Simulation summary

tetragonal Ta$_{5}$Si$_{3}$ (110) on a tetragonal TeO$_{2}$ (110) substrate; r²SCAN+rVV10 with HSE06 band edges (remark: this method failed a lab check: a barrier's change between two metals on one substrate); Φ$_{Bn}$: 2.12 eV; Φ$_{Bp}$: 2.01 eV